Relaxed structures from a DFT study of these cases:
- the As-H pair (As on Si's site and interstitial H) in NiSi (Pnma); MnP type structure, 96-site supercell
- As on Si's site in NiSi (Pnma); MnP type structure, 96-site supercell
- interstitial H in NiSi (Pnma); MnP type structure, 96-site supercell

They can include metastable forms, forms that only their symmetry keeps from distorting, and reference structures, such as a clean host or a free molecule. Many lattices were held, and may come from another functional. Learned potentials proposed many of the starting structures, and made any amorphous part.

A supercell with H in place of Ni (1 H, 47 Ni and 48 Si atoms), relaxed in r2SCAN:
96
Lattice="0 0 -11.1399 0 -10.0301 -5.5699 -10.2255 0 -5.5699" pbc="T T T"
Ni -10.188 -9.194 -21.229
Si -9.317 -9.202 -19.028
Si -9.296 -5.841 -19.031
Ni -7.709 -7.519 -18.446
Ni -5.159 -7.508 -17.765
Si -6.748 -9.204 -17.197
Si -6.758 -5.841 -17.172
Si -8.584 -7.531 -16.26
Si -3.49 -7.506 -16.245
Si -8.577 -4.181 -16.243
Si -8.577 -0.834 -16.243
Ni -10.179 -9.192 -15.662
Ni -5.076 -9.193 -15.674
Ni -10.188 -5.851 -15.659
Ni -10.192 -2.508 -15.651
Ni -5.075 -5.781 -15.648
Ni -7.619 -9.19 -14.988
Ni -2.523 -9.18 -14.986
Ni -7.645 -5.879 -14.975
Ni -2.51 -5.86 -14.969
Ni -7.67 -2.508 -14.98
H -5.219 -2.508 -14.671
Si -6.021 -7.506 -14.405
Si -0.91 -7.522 -14.388
Si -6.07 -4.157 -14.424
Si -6.07 -0.858 -14.424
Si -9.296 -9.204 -13.461
Si -4.204 -9.181 -13.481
Si -4.203 -5.854 -13.455
Si -9.317 -5.843 -13.458
Si -9.343 -2.508 -13.453
Si -4.127 -2.508 -13.44
Ni -7.709 -7.526 -12.876
Ni -2.595 -7.523 -12.872
Ni -7.709 -4.162 -12.878
Ni -2.594 -4.193 -12.882
Ni -7.709 -0.853 -12.878
Ni -2.594 -0.822 -12.882
Ni -5.159 -7.537 -12.195
Ni -0.042 -7.523 -12.196
Ni -5.152 -4.162 -12.21
Ni -0.035 -4.178 -12.187
Ni -5.152 -0.853 -12.21
Si -6.758 -9.204 -11.602
Si -1.655 -9.196 -11.591
Si -1.64 -5.855 -11.604
Si -6.748 -5.841 -11.627
Si -6.754 -2.508 -11.59
Si -1.639 -2.508 -11.604
Si -8.584 -7.515 -10.69
Si -3.49 -7.539 -10.675
Si -8.585 -4.178 -10.676
Si -3.473 -4.181 -10.681
Si -8.585 -0.837 -10.676
Si -3.473 -0.834 -10.681
Ni -5.075 -9.264 -10.078
Ni -10.179 -5.853 -10.092
Ni -5.076 -5.852 -10.104
Ni -10.183 -2.508 -10.082
Ni -5.069 -2.508 -10.076
Ni -7.645 -9.166 -9.405
Ni -2.51 -9.185 -9.399
Ni -7.619 -5.855 -9.419
Ni -2.523 -5.865 -9.416
Ni -7.622 -2.508 -9.402
Ni -2.526 -2.508 -9.405
Si -6.021 -7.539 -8.835
Si -0.91 -7.524 -8.818
Si -6.024 -4.185 -8.822
Si -0.933 -4.187 -8.817
Si -6.024 -0.831 -8.822
Si -0.933 -0.828 -8.817
Si -4.203 -9.191 -7.885
Si -4.204 -5.864 -7.911
Si -9.293 -2.508 -7.876
Si -4.207 -2.508 -7.864
Ni -2.595 -7.522 -7.302
Ni -7.689 -4.154 -7.286
Ni -2.614 -4.184 -7.297
Ni -7.689 -0.861 -7.286
Ni -2.614 -0.831 -7.297
Ni -0.042 -7.522 -6.626
Ni -5.149 -4.2 -6.633
Ni -0.054 -4.18 -6.615
Ni -5.149 -0.815 -6.633
Ni -0.054 -0.835 -6.615
Si -1.64 -9.191 -6.034
Si -1.655 -5.849 -6.021
Si -1.657 -2.508 -6.029
Si -6.643 -2.508 -5.938
Si -3.479 -4.158 -5.085
Si -3.479 -0.857 -5.085
Ni -2.476 -2.508 -3.846
Si -0.892 -4.186 -3.243
Si -0.892 -0.829 -3.243
Ni -0.035 -0.837 -1.047

A supercell with H in place of Ni (1 H, 47 Ni and 48 Si atoms), relaxed in r2SCAN:
96
Lattice="0 0 -11.1399 0 -10.0301 -5.5699 -10.2255 0 -5.5699" pbc="T T T"
Ni -10.192 -9.191 -21.228
Si -9.311 -9.202 -19.027
Si -9.293 -5.843 -19.024
Ni -7.707 -7.525 -18.442
Ni -5.159 -7.509 -17.76
Si -6.741 -9.213 -17.205
Si -6.758 -5.851 -17.168
Si -8.578 -7.521 -16.247
Si -3.486 -7.512 -16.247
Si -8.575 -4.178 -16.249
Si -8.595 -0.827 -16.227
Ni -10.179 -9.19 -15.661
Ni -5.074 -9.186 -15.676
Ni -10.186 -5.847 -15.657
Ni -10.189 -2.509 -15.653
Ni -5.074 -5.803 -15.633
Ni -7.619 -9.197 -14.992
Ni -2.519 -9.189 -14.996
Ni -2.511 -5.875 -14.961
Ni -7.628 -5.848 -14.973
Ni -7.651 -2.514 -14.978
Si -6.029 -7.509 -14.398
Si -0.907 -7.527 -14.38
Si -6.029 -4.108 -14.38
Si -6.023 -0.949 -14.44
Si -4.228 -2.518 -13.584
Si -9.291 -9.202 -13.463
Si -4.193 -9.167 -13.495
Si -9.316 -5.844 -13.46
Si -9.333 -2.509 -13.452
Si -4.203 -5.858 -13.434
Ni -7.711 -7.516 -12.872
Ni -2.592 -7.524 -12.869
Ni -7.717 -4.173 -12.869
Ni -2.598 -4.174 -12.881
Ni -7.705 -0.852 -12.887
Ni -2.6 -0.847 -12.889
Ni -5.159 -7.551 -12.182
Ni -0.039 -7.524 -12.19
Ni -5.151 -4.16 -12.188
Ni -0.036 -4.178 -12.187
Ni -5.152 -0.866 -12.213
Si -6.77 -9.196 -11.595
Si -1.655 -9.198 -11.588
Si -6.739 -5.841 -11.619
Si -1.642 -5.846 -11.608
Si -6.763 -2.508 -11.59
Si -1.642 -2.507 -11.609
Si -8.579 -7.52 -10.675
Si -3.487 -7.536 -10.67
Si -8.588 -4.178 -10.67
Si -3.468 -4.174 -10.685
Si -8.586 -0.836 -10.684
Si -3.474 -0.839 -10.699
Ni -5.085 -9.261 -10.067
Ni -10.179 -5.856 -10.084
Ni -5.074 -5.854 -10.086
Ni -10.188 -2.507 -10.082
Ni -5.068 -2.506 -10.09
Ni -7.63 -9.19 -9.4
Ni -2.515 -9.182 -9.394
Ni -7.62 -5.85 -9.41
Ni -2.522 -5.855 -9.416
Ni -7.627 -2.501 -9.404
Ni -2.514 -2.501 -9.409
Si -6.022 -7.542 -8.827
Si -0.909 -7.52 -8.818
Si -6.027 -4.176 -8.83
Si -0.931 -4.183 -8.815
Si -6.021 -0.827 -8.831
Si -0.93 -0.829 -8.815
Si -4.204 -9.195 -7.875
Si -4.199 -5.866 -7.907
Si -9.304 -2.508 -7.885
Si -4.202 -2.485 -7.904
Ni -2.594 -7.519 -7.302
Ni -2.612 -4.175 -7.291
Ni -7.683 -4.146 -7.286
Ni -7.69 -0.861 -7.288
Ni -2.616 -0.839 -7.29
Ni -5.155 -0.765 -6.652
Ni -0.036 -7.525 -6.624
Ni -5.13 -4.198 -6.624
Ni -0.052 -4.178 -6.614
Ni -0.055 -0.836 -6.617
Si -1.642 -9.201 -6.049
Si -1.642 -5.855 -6.026
Si -6.707 -2.484 -5.952
Si -1.66 -2.506 -6.022
H -5.174 -3.146 -5.482
Si -3.447 -4.189 -5.064
Si -3.498 -0.843 -5.069
Ni -2.497 -2.507 -3.85
Si -0.9 -4.187 -3.24
Si -0.903 -0.828 -3.246
Ni -0.03 -0.836 -1.051

A supercell with H in place of Ni (1 H, 47 Ni and 48 Si atoms), relaxed in r2SCAN:
96
Lattice="0 0 -11.1399 0 -10.0301 -5.5699 -10.2255 0 -5.5699" pbc="T T T"
Ni -10.181 -9.194 -21.228
Si -9.315 -9.201 -19.028
Si -9.29 -5.84 -19.033
Ni -7.708 -7.525 -18.446
Ni -5.16 -7.519 -17.764
Si -6.755 -9.2 -17.179
Si -6.759 -5.844 -17.174
Si -8.587 -7.53 -16.256
Si -3.487 -7.512 -16.242
Si -8.575 -4.183 -16.239
Si -8.572 -0.844 -16.243
Ni -10.181 -9.189 -15.658
Ni -5.075 -9.196 -15.663
Ni -10.19 -5.852 -15.66
Ni -5.078 -5.804 -15.653
Ni -10.184 -2.514 -15.654
Ni -7.623 -9.19 -14.979
Ni -2.517 -9.183 -14.979
Ni -7.645 -5.88 -14.972
Ni -2.514 -5.86 -14.968
Ni -7.651 -2.515 -14.972
H -5.009 -2.004 -14.777
Si -6.023 -7.512 -14.398
Si -0.908 -7.521 -14.388
Si -6.084 -4.16 -14.446
Si -6.062 -0.836 -14.396
Si -9.298 -9.206 -13.454
Si -4.2 -9.181 -13.48
Si -4.206 -5.856 -13.453
Si -9.325 -5.849 -13.46
Si -9.337 -2.509 -13.454
Si -4.134 -2.481 -13.448
Ni -7.713 -7.527 -12.876
Ni -2.593 -7.519 -12.873
Ni -7.721 -4.175 -12.883
Ni -2.59 -4.195 -12.887
Ni -7.706 -0.852 -12.869
Ni -2.597 -0.826 -12.877
Ni -5.156 -4.128 -12.252
Ni -5.159 -7.543 -12.192
Ni -0.04 -7.519 -12.197
Ni -0.032 -4.183 -12.189
Ni -5.154 -0.835 -12.172
Si -6.758 -9.209 -11.605
Si -1.647 -9.193 -11.599
Si -1.641 -5.851 -11.606
Si -6.739 -5.837 -11.64
Si -6.763 -2.508 -11.589
Si -1.64 -2.514 -11.604
Si -8.583 -7.515 -10.691
Si -3.485 -7.534 -10.676
Si -8.586 -4.18 -10.681
Si -3.483 -4.174 -10.695
Si -8.588 -0.836 -10.67
Si -3.465 -0.835 -10.671
Ni -5.073 -9.234 -10.082
Ni -10.181 -5.854 -10.094
Ni -5.077 -5.848 -10.109
Ni -10.183 -2.508 -10.085
Ni -5.071 -2.508 -10.079
Ni -7.64 -9.172 -9.411
Ni -2.513 -9.192 -9.4
Ni -7.619 -5.853 -9.424
Ni -2.526 -5.856 -9.42
Ni -7.624 -2.511 -9.401
Ni -2.524 -2.512 -9.403
Si -6.021 -7.53 -8.833
Si -0.917 -7.523 -8.817
Si -6.025 -4.185 -8.824
Si -0.933 -4.186 -8.816
Si -6.028 -0.833 -8.819
Si -0.924 -0.833 -8.823
Si -4.211 -9.2 -7.888
Si -4.204 -5.868 -7.912
Si -9.298 -2.51 -7.878
Si -4.208 -2.513 -7.865
Ni -2.601 -7.529 -7.301
Ni -2.615 -4.184 -7.293
Ni -7.687 -4.144 -7.28
Ni -7.69 -0.873 -7.283
Ni -2.607 -0.833 -7.311
Ni -0.048 -7.523 -6.623
Ni -5.148 -4.211 -6.639
Ni -0.059 -4.184 -6.617
Ni -5.148 -0.812 -6.632
Ni -0.048 -0.836 -6.618
Si -1.638 -9.193 -6.029
Si -1.662 -5.85 -6.02
Si -1.657 -2.51 -6.032
Si -6.621 -2.514 -5.918
Si -3.497 -4.153 -5.07
Si -3.458 -0.833 -5.121
Ni -2.48 -2.499 -3.851
Si -0.895 -4.186 -3.247
Si -0.891 -0.83 -3.239
Ni -0.036 -0.841 -1.044

A supercell with H in place of Si (1 H, 48 Ni and 47 Si atoms), relaxed in r2SCAN:
96
Lattice="0 0 -11.1399 0 -10.0301 -5.5699 -10.2255 0 -5.5699" pbc="T T T"
Ni -10.195 -9.201 -21.234
Si -9.307 -9.199 -19.038
Si -9.318 -5.851 -19.038
Ni -7.714 -7.527 -18.441
Ni -5.146 -7.552 -17.764
Si -6.752 -9.188 -17.164
Si -6.748 -5.859 -17.173
Si -8.587 -7.506 -16.242
Si -3.46 -7.522 -16.249
Si -8.575 -4.173 -16.249
Si -8.575 -0.842 -16.249
Ni -10.187 -9.186 -15.664
Ni -5.071 -5.861 -15.661
Ni -10.195 -5.844 -15.664
Ni -5.069 -9.156 -15.633
Ni -10.175 -2.508 -15.647
Ni -7.631 -9.185 -14.979
Ni -2.523 -9.21 -14.992
Ni -7.612 -5.821 -14.976
Ni -2.521 -5.832 -14.983
Ni -7.608 -2.508 -14.978
Si -6.026 -7.498 -14.372
Si -0.924 -7.527 -14.396
Si -5.95 -4.126 -14.354
Si -5.95 -0.889 -14.354
Si -9.318 -9.194 -13.468
Si -4.196 -9.178 -13.458
Si -9.307 -5.846 -13.468
Si -4.188 -5.786 -13.451
Si -9.297 -2.508 -13.457
H -3.138 -2.508 -13.467
Ni -7.714 -7.518 -12.871
Ni -2.599 -7.512 -12.878
Ni -7.702 -4.182 -12.875
Ni -2.598 -4.121 -12.873
Ni -2.598 -0.895 -12.873
Ni -7.702 -0.833 -12.875
Ni -5.146 -7.493 -12.194
Ni -0.046 -7.519 -12.199
Ni -5.21 -4.221 -12.154
Ni -0.033 -4.169 -12.196
Ni -5.21 -0.794 -12.154
Si -6.748 -9.186 -11.603
Si -1.651 -9.198 -11.608
Si -6.752 -5.857 -11.594
Si -1.647 -5.819 -11.63
Si -6.726 -2.508 -11.629
Si -1.639 -2.508 -11.559
Si -8.587 -7.539 -10.672
Si -3.46 -7.523 -10.679
Si -8.577 -4.178 -10.68
Si -3.497 -4.164 -10.702
Si -3.497 -0.851 -10.702
Si -8.577 -0.837 -10.68
Ni -5.071 -9.185 -10.091
Ni -10.187 -5.859 -10.094
Ni -5.069 -5.889 -10.063
Ni -10.174 -2.508 -10.086
Ni -5.076 -2.508 -10.092
Ni -7.612 -9.224 -9.406
Ni -2.521 -9.213 -9.413
Ni -7.631 -5.861 -9.409
Ni -2.523 -5.835 -9.422
Ni -7.62 -2.508 -9.414
Ni -2.524 -2.508 -9.387
Si -6.026 -7.547 -8.802
Si -0.924 -7.518 -8.826
Si -6.024 -4.195 -8.831
Si -0.92 -4.174 -8.81
Si -6.024 -0.82 -8.831
Si -0.92 -0.841 -8.81
Si -4.188 -9.259 -7.881
Si -4.196 -5.867 -7.888
Si -9.294 -2.508 -7.896
Si -4.216 -2.508 -7.885
Ni -2.599 -7.533 -7.308
Ni -7.707 -4.192 -7.311
Ni -2.604 -4.171 -7.291
Ni -7.707 -0.823 -7.311
Ni -2.604 -0.844 -7.291
Ni -0.046 -7.526 -6.629
Ni -5.155 -4.199 -6.639
Ni -0.04 -4.181 -6.619
Ni -5.155 -0.816 -6.639
Ni -0.04 -0.834 -6.619
Si -1.647 -9.226 -6.06
Si -6.753 -2.508 -6.057
Si -1.651 -5.847 -6.038
Si -1.645 -2.508 -6.014
Si -3.507 -4.153 -5.079
Si -3.507 -0.862 -5.079
Ni -5.103 -2.508 -4.571
Ni -2.519 -2.508 -3.842
Si -0.909 -4.178 -3.255
Si -0.909 -0.837 -3.255
Ni -0.033 -0.847 -1.057

A supercell with H in place of Si (1 H, 48 Ni and 47 Si atoms), relaxed in r2SCAN:
96
Lattice="0 0 -11.1399 0 -10.0301 -5.5699 -10.2255 0 -5.5699" pbc="T T T"
Ni -10.183 -9.199 -21.226
Si -9.309 -9.196 -19.033
Si -9.317 -5.84 -19.031
Ni -7.715 -7.519 -18.438
Ni -5.148 -7.547 -17.762
Si -6.758 -9.186 -17.162
Si -6.747 -5.855 -17.172
Si -8.588 -7.517 -16.239
Si -3.464 -7.526 -16.245
Si -8.572 -4.168 -16.241
Si -8.572 -0.847 -16.241
Ni -10.188 -9.204 -15.656
Ni -5.069 -5.855 -15.662
Ni -10.183 -5.846 -15.656
Ni -10.202 -2.508 -15.677
Ni -5.073 -9.163 -15.631
Ni -7.633 -9.195 -14.976
Ni -2.519 -9.207 -14.986
Ni -7.62 -5.835 -14.975
Ni -2.519 -5.838 -14.983
Ni -7.593 -2.508 -14.965
Si -6.028 -7.503 -14.373
Si -0.919 -7.521 -14.396
Si -5.985 -4.165 -14.35
H -4.032 -2.508 -14.345
Si -5.985 -0.851 -14.35
Si -9.317 -9.205 -13.461
Si -4.195 -9.178 -13.456
Si -9.309 -5.849 -13.463
Si -4.201 -5.795 -13.455
Si -9.309 -2.508 -13.478
Ni -7.715 -7.526 -12.868
Ni -2.596 -7.506 -12.874
Ni -7.715 -4.18 -12.871
Ni -2.59 -4.209 -12.867
Ni -7.715 -0.835 -12.871
Ni -2.59 -0.806 -12.867
Ni -5.148 -7.498 -12.192
Ni -0.04 -7.52 -12.196
Ni -5.223 -4.226 -12.153
Ni -0.022 -4.17 -12.186
Ni -5.223 -0.789 -12.153
Si -1.682 -2.508 -11.655
Si -6.747 -9.19 -11.602
Si -1.64 -9.188 -11.612
Si -6.758 -5.859 -11.592
Si -1.634 -5.837 -11.607
Si -6.73 -2.508 -11.623
Si -8.588 -7.528 -10.669
Si -3.464 -7.519 -10.675
Si -8.585 -4.169 -10.677
Si -3.491 -4.17 -10.721
Si -8.585 -0.846 -10.677
Si -3.491 -0.845 -10.721
Ni -5.069 -9.19 -10.092
Ni -5.073 -5.882 -10.061
Ni -10.188 -5.841 -10.086
Ni -10.199 -2.508 -10.086
Ni -5.071 -2.508 -10.096
Ni -7.62 -9.21 -9.405
Ni -2.519 -9.207 -9.413
Ni -7.633 -5.85 -9.406
Ni -2.519 -5.838 -9.416
Ni -7.619 -2.508 -9.411
Ni -2.525 -2.508 -9.419
Si -6.028 -7.542 -8.803
Si -0.919 -7.524 -8.826
Si -6.021 -4.188 -8.828
Si -0.918 -4.17 -8.828
Si -6.021 -0.827 -8.828
Si -0.918 -0.845 -8.828
Si -4.201 -9.25 -7.885
Si -4.195 -5.867 -7.886
Si -9.296 -2.508 -7.892
Si -4.198 -2.508 -7.9
Ni -2.596 -7.539 -7.305
Ni -7.694 -4.179 -7.3
Ni -2.598 -4.184 -7.312
Ni -7.694 -0.836 -7.3
Ni -2.598 -0.831 -7.312
Ni -0.04 -7.526 -6.626
Ni -5.148 -4.183 -6.63
Ni -0.042 -4.175 -6.627
Ni -5.148 -0.832 -6.63
Ni -0.042 -0.84 -6.627
Si -1.634 -9.208 -6.037
Si -1.64 -5.857 -6.042
Si -6.733 -2.508 -6.024
Si -1.652 -2.508 -6.033
Si -3.466 -4.184 -5.122
Si -3.466 -0.831 -5.122
Ni -5.055 -2.508 -4.499
Ni -2.554 -2.508 -3.836
Si -0.928 -4.162 -3.236
Si -0.928 -0.853 -3.236
Ni -0.022 -0.845 -1.046

A supercell with interstitial H (1 H, 48 Ni and 48 Si atoms), relaxed in r2SCAN:
97
Lattice="0 0 -11.1399 0 -10.0301 -5.5699 -10.2255 0 -5.5699" pbc="T T T"
Ni -10.186 -9.194 -21.23
Si -9.324 -9.194 -19.022
Si -9.31 -5.847 -19.026
Ni -7.717 -7.522 -18.441
Ni -5.152 -7.525 -17.763
Si -6.764 -9.194 -17.178
Si -6.752 -5.855 -17.172
Si -3.462 -7.518 -16.258
Si -8.587 -7.522 -16.244
Si -8.577 -4.185 -16.244
Si -8.607 -0.862 -16.227
Ni -10.19 -9.194 -15.662
Ni -5.069 -9.194 -15.683
Ni -5.07 -5.859 -15.654
Ni -10.181 -5.847 -15.656
Ni -10.188 -2.521 -15.655
Ni -7.635 -9.194 -14.979
Ni -2.484 -9.194 -15.012
Ni -7.624 -5.854 -14.972
Ni -2.514 -5.849 -14.978
Ni -7.628 -2.516 -14.972
Si -6.029 -7.533 -14.395
Si -0.909 -7.516 -14.391
Si -6.023 -4.18 -14.39
Si -6.035 -0.844 -14.379
Si -9.32 -9.194 -13.467
Si -4.156 -9.194 -13.549
Si -9.307 -5.849 -13.46
Si -4.194 -5.846 -13.462
Si -9.31 -2.512 -13.456
Si -4.198 -2.509 -13.459
Ni -7.705 -7.525 -12.867
Ni -2.595 -7.521 -12.876
Ni -7.704 -4.178 -12.868
Ni -2.597 -4.179 -12.871
Ni -7.717 -0.836 -12.871
Ni -2.594 -0.843 -12.882
Ni -5.141 -7.523 -12.196
Ni -0.045 -7.519 -12.191
Ni -5.153 -4.179 -12.191
Ni -0.037 -4.179 -12.187
Ni -5.152 -0.834 -12.193
H -5.009 -9.194 -11.75
Si -6.897 -9.194 -11.556
Si -1.649 -9.194 -11.606
Si -6.753 -5.85 -11.601
Si -1.637 -5.844 -11.604
Si -6.752 -2.504 -11.602
Si -1.641 -2.511 -11.605
Si -8.607 -7.497 -10.657
Si -3.444 -7.496 -10.663
Si -8.577 -4.174 -10.674
Si -3.475 -4.176 -10.675
Si -8.587 -0.837 -10.674
Si -3.462 -0.841 -10.688
Ni -5.098 -9.194 -10.078
Ni -5.07 -5.858 -10.086
Ni -10.188 -5.838 -10.086
Ni -10.181 -2.511 -10.086
Ni -5.07 -2.499 -10.084
Ni -7.644 -9.194 -9.392
Ni -2.524 -9.194 -9.413
Ni -7.628 -5.843 -9.402
Ni -2.511 -5.835 -9.402
Ni -7.624 -2.504 -9.402
Ni -2.514 -2.51 -9.408
Si -6.035 -7.515 -8.809
Si -0.914 -7.519 -8.825
Si -6.023 -4.178 -8.82
Si -0.91 -4.181 -8.811
Si -6.029 -0.826 -8.825
Si -0.909 -0.843 -8.821
Si -4.192 -9.194 -7.884
Si -4.198 -5.85 -7.889
Si -9.307 -2.51 -7.89
Si -4.194 -2.512 -7.893
Ni -2.594 -7.516 -7.312
Ni -7.704 -4.181 -7.299
Ni -2.597 -4.179 -7.301
Ni -7.705 -0.834 -7.297
Ni -2.595 -0.838 -7.306
Ni -0.04 -7.516 -6.627
Ni -5.153 -4.179 -6.621
Ni -0.037 -4.18 -6.617
Ni -5.141 -0.836 -6.626
Ni -0.045 -0.839 -6.621
Si -1.631 -9.194 -6.058
Si -1.641 -5.848 -6.035
Si -6.753 -2.508 -6.031
Si -1.637 -2.514 -6.034
Si -3.475 -4.183 -5.105
Si -3.444 -0.862 -5.093
Ni -5.07 -2.5 -4.516
Ni -2.511 -2.523 -3.832
Si -0.914 -0.839 -3.255
Si -0.91 -4.178 -3.241
Ni -0.04 -0.843 -1.057

A supercell with interstitial H (1 H, 48 Ni and 48 Si atoms), relaxed in r2SCAN:
97
Lattice="0 0 -11.1399 0 -10.0301 -5.5699 -10.2255 0 -5.5699" pbc="T T T"
Ni -10.192 -9.191 -21.224
Si -9.326 -9.194 -19.017
Si -9.313 -5.849 -19.029
Ni -7.711 -7.523 -18.439
Ni -5.15 -7.52 -17.754
Si -6.753 -9.199 -17.183
Si -6.756 -5.842 -17.186
Si -8.586 -4.176 -16.252
Si -8.586 -7.52 -16.247
Si -3.464 -7.519 -16.245
Si -8.618 -0.852 -16.225
Ni -10.185 -9.194 -15.661
Ni -5.066 -9.212 -15.662
Ni -10.185 -5.851 -15.657
Ni -5.058 -5.802 -15.684
Ni -10.193 -2.519 -15.657
Ni -7.635 -9.206 -14.991
Ni -2.503 -9.195 -14.986
Ni -7.634 -5.839 -14.977
Ni -2.51 -5.844 -14.981
Ni -7.63 -2.508 -14.976
Si -6.04 -7.486 -14.552
Si -0.913 -7.516 -14.388
Si -6.028 -4.165 -14.385
Si -6.023 -0.838 -14.377
Si -9.317 -9.205 -13.466
Si -4.161 -9.209 -13.47
Si -9.313 -5.851 -13.458
Si -4.199 -5.847 -13.477
Si -9.313 -2.512 -13.46
Si -4.195 -2.506 -13.459
H -6.315 -8.287 -12.938
Ni -7.709 -7.525 -12.875
Ni -2.595 -7.519 -12.874
Ni -7.71 -4.173 -12.872
Ni -2.598 -4.18 -12.874
Ni -7.713 -0.841 -12.874
Ni -2.595 -0.837 -12.875
Ni -5.12 -7.517 -12.194
Ni -0.044 -7.518 -12.19
Ni -5.152 -4.181 -12.194
Ni -0.045 -4.18 -12.192
Ni -5.15 -0.837 -12.187
Si -1.641 -9.195 -11.607
Si -6.762 -5.831 -11.587
Si -1.643 -5.848 -11.602
Si -6.753 -2.506 -11.602
Si -1.646 -2.512 -11.605
Si -6.801 -9.287 -11.5
Si -8.585 -7.52 -10.666
Si -3.457 -7.52 -10.665
Si -8.583 -4.177 -10.672
Si -3.475 -4.179 -10.675
Si -8.586 -0.842 -10.68
Si -3.461 -0.842 -10.679
Ni -5.067 -9.189 -10.078
Ni -5.072 -5.855 -10.087
Ni -10.185 -5.85 -10.089
Ni -10.183 -2.509 -10.088
Ni -5.073 -2.502 -10.085
Ni -7.643 -9.198 -9.376
Ni -2.514 -9.195 -9.406
Ni -7.629 -5.846 -9.398
Ni -2.516 -5.845 -9.403
Ni -7.628 -2.507 -9.406
Ni -2.517 -2.513 -9.406
Si -6.027 -7.52 -8.81
Si -0.912 -7.523 -8.817
Si -6.025 -4.177 -8.82
Si -0.915 -4.183 -8.816
Si -6.03 -0.837 -8.811
Si -0.912 -0.841 -8.821
Si -4.195 -9.193 -7.883
Si -4.198 -5.849 -7.887
Si -9.315 -2.509 -7.892
Si -4.199 -2.503 -7.89
Ni -2.598 -7.522 -7.304
Ni -7.712 -4.175 -7.307
Ni -2.596 -4.178 -7.304
Ni -7.716 -0.846 -7.299
Ni -2.59 -0.844 -7.304
Ni -0.04 -7.528 -6.622
Ni -5.151 -4.173 -6.625
Ni -0.037 -4.183 -6.62
Ni -5.151 -0.829 -6.617
Ni -0.042 -0.843 -6.622
Si -1.64 -9.195 -6.041
Si -1.639 -5.851 -6.038
Si -6.754 -2.511 -6.032
Si -1.637 -2.511 -6.034
Si -3.458 -4.163 -5.114
Si -3.466 -0.833 -5.106
Ni -5.071 -2.5 -4.517
Ni -2.514 -2.501 -3.837
Si -0.913 -0.837 -3.253
Si -0.915 -4.177 -3.25
Ni -0.047 -0.84 -1.053

A supercell with As in place of Si and interstitial H (1 As, 1 H, 48 Ni and 47 Si atoms), relaxed in r2SCAN:
97
Lattice="0 0 -11.1399 0 -10.0301 -5.5699 -10.2255 0 -5.5699" pbc="T T T"
Ni -10.179 -9.185 -21.227
Si -9.31 -9.19 -19.03
Si -9.309 -5.857 -19.027
Ni -7.704 -7.523 -18.443
Ni -5.152 -7.516 -17.761
Si -6.75 -9.189 -17.172
Si -6.755 -5.851 -17.174
Si -8.581 -7.524 -16.254
Si -3.474 -7.513 -16.242
Si -8.584 -4.187 -16.242
Si -8.584 -0.828 -16.242
Ni -10.187 -9.18 -15.658
Ni -5.068 -9.194 -15.657
Ni -10.179 -5.86 -15.657
Ni -5.069 -5.834 -15.657
Ni -10.177 -2.508 -15.655
Ni -7.625 -9.179 -14.973
Ni -2.509 -9.174 -14.969
Ni -7.634 -5.866 -14.976
Ni -2.513 -5.842 -14.978
Ni -7.633 -2.508 -14.979
Si -6.02 -7.519 -14.392
Si -0.912 -7.519 -14.382
Si -6.071 -4.194 -14.421
Si -6.071 -0.821 -14.421
Si -9.309 -9.188 -13.457
Si -4.197 -9.192 -13.461
Si -9.31 -5.855 -13.46
Si -4.198 -5.871 -13.466
Si -9.32 -2.508 -13.465
As -4.135 -2.508 -13.548
Ni -7.704 -7.522 -12.873
Ni -2.596 -7.521 -12.87
Ni -7.705 -4.177 -12.864
Ni -2.578 -4.213 -12.855
Ni -7.705 -0.838 -12.864
Ni -2.578 -0.802 -12.855
Ni -5.152 -7.529 -12.191
Ni -0.039 -7.524 -12.19
Ni -5.153 -4.214 -12.188
Ni -0.039 -4.181 -12.189
Ni -5.153 -0.801 -12.188
Si -6.755 -9.194 -11.604
Si -1.64 -9.191 -11.608
Si -6.75 -5.856 -11.602
Si -1.634 -5.869 -11.593
H -5.13 -2.508 -11.639
Si -1.636 -2.508 -11.588
Si -6.917 -2.508 -11.548
Si -8.581 -7.521 -10.684
Si -3.474 -7.532 -10.672
Si -8.605 -4.208 -10.65
Si -3.445 -4.207 -10.648
Si -8.605 -0.807 -10.65
Si -3.445 -0.808 -10.648
Ni -5.069 -9.211 -10.087
Ni -10.187 -5.865 -10.088
Ni -5.068 -5.851 -10.087
Ni -10.18 -2.508 -10.089
Ni -5.095 -2.508 -10.054
Ni -7.634 -9.179 -9.406
Ni -2.513 -9.203 -9.409
Ni -7.625 -5.866 -9.404
Ni -2.509 -5.872 -9.399
Ni -7.639 -2.508 -9.386
Ni -2.521 -2.508 -9.403
Si -6.02 -7.526 -8.822
Si -0.912 -7.526 -8.812
Si -6.037 -4.196 -8.807
Si -0.908 -4.185 -8.828
Si -6.037 -0.819 -8.807
Si -0.908 -0.83 -8.828
Si -4.198 -9.174 -7.896
Si -4.197 -5.853 -7.891
Si -9.323 -2.508 -7.881
Si -4.192 -2.508 -7.874
Ni -2.596 -7.524 -7.301
Ni -7.717 -4.185 -7.3
Ni -2.59 -4.191 -7.322
Ni -7.717 -0.83 -7.3
Ni -2.59 -0.824 -7.322
Ni -0.039 -7.521 -6.62
Ni -5.157 -4.183 -6.627
Ni -0.033 -4.187 -6.627
Ni -5.157 -0.832 -6.627
Ni -0.033 -0.828 -6.627
Si -1.618 -2.508 -6.081
Si -1.634 -9.177 -6.023
Si -1.64 -5.854 -6.038
Si -6.77 -2.508 -6.049
Si -3.453 -4.189 -5.147
Si -3.453 -0.827 -5.147
Ni -5.088 -2.508 -4.565
Ni -2.46 -2.508 -3.914
Si -0.897 -4.191 -3.25
Si -0.897 -0.824 -3.25
Ni -0.039 -0.834 -1.049
